Calculations on tetragonal ordered Ba2.5Sr0.5Zn2 (P4/mmm) with DFT-r2SCAN yield an atomic volume of 39.0 Å³ per atom. Calculations on orthorhombic Ba2NpN3 (Cmme) with DFT-r2SCAN yield a mean net atomic charge of Ba from Bader analysis of 1.39 e, a mean net atomic charge of Np from Bader analysis of 1.76 e and a mean net atomic charge of N from Bader analysis of -1.51 e. Calculations on rhombohedral Rb4Sr3UO8 (R-3m) with DFT-r2SCAN yield a me* (DOS) of 29 m_0, an effective DOS Nc (T = 300 K) of 4e+21 cm⁻³, an energy separation to the next conduction band of 0.72 eV, an effective mass (holes) of 2.1 m_0, a m*_DOS,h of 3.5 m_0 and a NV (300 K) of 1.7e+20 cm⁻³. Calculations on orthorhombic TiTaW4 (Cmmm) with DFT-r2SCAN yield a 400–700 nm absorption cross section per volume of a sphere in water in the small-particle limit of 11 μm²/μm³ and a 700–1350 nm absorption cross section per volume of a sphere in water in the small-particle limit of 4.3 μm²/μm³. With r²SCAN+U, we obtain for monoclinic LiY5Mo2O12 (Cm) a calculated electronic band gap of 1.62 eV. With r²SCAN shifted to the HSE06 gap, we obtain for monoclinic CuMgF5 (C2/c) a direct optical absorption onset E_onset at 1 μm⁻¹ of 3.64 eV, a calculated excess of the optical onset over the energy gap of 0.09 eV, a direct optical absorption onset E_onset at 10 μm⁻¹ of 3.98 eV, a direct absorption coefficient at 589 nm of 0.00 per μm and a theoretical maximum power conversion efficiency of a 0.5 μm thick solar cell from direct absorption of 0.7 %. With DFT-r2SCAN, we obtain for tetragonal Mg2Rh5AuB2 (P4/mbm) a R at λ = 450 nm of 51 %, a R at λ = 550 nm of 58 %, a R at λ = 633 nm of 57 % and a R at λ = 650 nm of 57 %. With DFT-r2SCAN, we obtain for tetragonal TiPdPt14 (P4/mmm) an ε2^inter(3 eV) of 12 and an ε2^inter(5 eV) of 5.4.